DFT results

monoclinic F$_{8}$Sn$_{2}$Zr in C2/m, -2.4% (001) biaxial strain
functional: HSE06+BSE
ground-state direct-exciton binding energy: 0.930 eV
lowest bright exciton energy: 4.143 eV
RI at 589 nm (incl. excitons): 1.901

wurtzite beryllium monoxide in P6$_{3}$mc, under 4 GPa pressure
functional: HSE06+BSE
ground-state direct-exciton binding energy: 0.672 eV
lowest bright exciton energy: 9.051 eV
RI at 589 nm (incl. excitons): 1.790
measured: BeO (hexagonal, P63mc) at ambient pressure: refractive index 1.72 (at 589 nm); BeO (wurtzite, P63mc) at ambient pressure: exciton binding energy 0.175 eV

orthorhombic BrCl$_{3}$Li$_{4}$ in Amm2
functional: HSE06+BSE
ground-state direct-exciton binding energy: 0.967 eV
lowest bright exciton energy: 5.541 eV
RI at 589 nm (incl. excitons): 1.742

rhombohedral Cs$_{3}$F$_{3}$O$_{3}$Te in R3
functional: HSE06+BSE
ground-state direct-exciton binding energy: 2.596 eV
lowest bright exciton energy: 3.106 eV

monoclinic C$_{3}$MgN$_{6}$Zn$_{2}$ in C2/m
functional: G0W0+BSE
ground-state direct-exciton binding energy: 0.742 eV
RI at 589 nm (incl. excitons): 2.039

hexagonal BrF$_{2}$Na in P6$_{3}$/mmc, under 4 GPa pressure
functional: G0W0+BSE
ground-state direct-exciton binding energy: 2.208 eV
RI at 589 nm (incl. excitons): 1.569

cubic AgAsF$_{6}$Rb$_{2}$ in Fm$\bar{3}$m
functional: G0W0+BSE
ground-state direct-exciton binding energy: 1.794 eV
lowest bright exciton energy: 4.312 eV
RI at 589 nm (incl. excitons): 1.760

trigonal CsF$_{6}$GeLi in P312, +3% equibiaxial strain in (0001), other strain components zero
functional: HSE06+BSE
ground-state direct-exciton binding energy: 3.078 eV
lowest bright exciton energy: 6.296 eV
RI at 589 nm (incl. excitons): 1.455